Calculated properties

R-3c AlF3(01-12) on C2/m ZnV2O6(001) / r2SCAN+rVV10 / work of separation per unit area 1.32 J m⁻² / closest atomic contact across the interface 1.84 Å / interfacial dipole shift 3.46 eV
hexagonal Sc2O2S (0001) grown on cubic RbH (100) / r2SCAN+rVV10 / work of separation per unit area 0.399 J m⁻² / closest atomic contact across the interface 2.04 Å / interfacial dipole shift 1.73 eV
fcc Cu (111) grown on hexagonal LiPd (10-10) / r2SCAN+rVV10 / work of separation per unit area 3.10 J m⁻² / closest atomic contact across the interface 2.40 Å / contact potential difference 0.308 eV
C2/c Pd5B2(100) on P63/mmc LiO(11-20) / r2SCAN+rVV10 (remark: this method failed a lab check: work of separation) / work of separation per unit area 1.41 J m⁻²